PBEsol gives H substituting for O in UO2 [Fm-3m] (1 in 16) (remark: doubtful) a density of states within about 0.4 eV of the Fermi level of 1.491 states/eV per atom and a spin polarisation near the Fermi level of 84.96 %. PET-OMat-S (machine-learned potential) gives the point defect W_Hf (site 1 of 2) in tetragonal CaHf3Pd12 [P4/mmm] (1/6 substitution) a substitution energy of 3.91 eV. SevenNet-0 (machine-learned potential) gives the neutral point defect V_Na (site 1 of 2) in rhombohedral sodium hexafluorogallate [R-3] (30-atom supercell, referenced to the pure elements) a formation energy of 4.86 eV. r²SCAN+D3(BJ) predicts that rhombohedral Ti2PSe2 [R-3m] has a lattice constant a of 3.504 Å, a lattice constant c of 26.68 Å, a density of 5.000 g/cm³, a mean distance to the nearest neighbour of 2.500 Å and a mean spacing of the layers of 8.893 Å. PET-OMat-S (machine-learned potential) gives tetragonal GaAl2P2Sb [I-4m2] a bulk modulus of 66 GPa. r2SCAN gives a neutral Si vacancy in SrZn2GeSi [I4mm] (25-atom cell, from the pure elements) a formation energy of 1.04 eV. r2SCAN gives rhombohedral Ti6NbMoC4 [R3m] a lattice constant a of 6.080 Å and a lattice constant c of 14.78 Å. PBEsol predicts that triclinic Ga5Al2N5P2 [P1] has a calculated gap between filled and empty levels of 0.000 eV. MACE-MPA-0 (machine-learned potential) predicts that monoclinic Pb4Cd2Sn2AsTe7 [Cm] (middle dopant pair) has an interaction energy of the pair (negative for attraction) of 0.010 eV. r2SCAN gives the point defect Zr_Ba (4-fold site) in palmierite-type Ba3Nb2O8 [R-3m] (1/6 substitution) a lattice constant a of 6.036 Å, a lattice constant c of 20.58 Å, a mean distance from the doped site to its 4 nearest neighbours of 2.177 Å and a change in volume per atom of -4.484 %. AM05 predicts that monoclinic Ta5S8 [C2/m] (remark: doubtful: it includes the strain energy of another functional's geometry) has a formation energy of -1.05 eV/atom. HSE06+D3 gives a sheet of Sb2OSSe [C2/m] (2 layers) an ionization potential of 5.57 eV. r2SCAN gives monoclinic Ni2Co4PdPt [Pm] (remark: doubtful: it includes the strain energy of another functional's geometry) an energy of mixing from NiCo2Pd and NiCo2Pt in the P3m1 structure of -2.246 meV/atom. HSE06 gives a film, in (001) orientation, of FeCoNi (~11 Å thick, indexed on the ordered crystal's axes, outermost Fe replaced by Mn) a density of states within about 0.2 eV of the Fermi level of 0.307 states/eV per atom and a largest spin moment on one atom of 4.173 μB. r2SCAN predicts that the (001) surface of cotunnite PbCl2 [Pnma] (10.0 Å film) has a surface energy of 0.32 J/m2. r2SCAN predicts that the (010) surface plane of orthorhombic Ni2MoGe3 [Pmc21] (t_film = 8.8 Å) has a mean distance to the nearest neighbour of 2.362 Å, a distance between the film's outermost nuclei of 7.428 Å and a shortest distance between two atoms of 2.309 Å.